According to transition-state theory on rev-vdW-DF2//r2SCAN+rVV10 (no better than guessing on published processes), the initial uptake of (cyclopentadienyl)tris(dimethylamido)hafnium with no inhibitor on clean Cu(111) surface versus an a-HfO₂ surface with 6.7 OH groups per nm² (partial pressure of the precursor: 10 Pa) (remark: this method missed its lab check on sticking probabilities; first steps on ideal surfaces, not a film's selectivity; one patch of a glass that a learned potential made; this approach missed its lab check on selectivity; uptake on Cu(111) may be too high) has a log10 of the relative uptake rate on Cu(111) versus HfO₂ at 150 °C of -1.6, a log10 of the relative uptake rate on Cu(111) versus HfO₂ at 250 °C of -2.5 and a log10 of the relative uptake rate on Cu(111) versus HfO₂ at 350 °C of -2.8.